Formula	Functional	Remark	Electron barrier [eV]	Hole barrier [eV]
Ni3Si/Si(001) Schottky junction, with Ca segregated at the interface	r2SCAN with HSE06 band edges	this method failed its lab check	0.33	0.79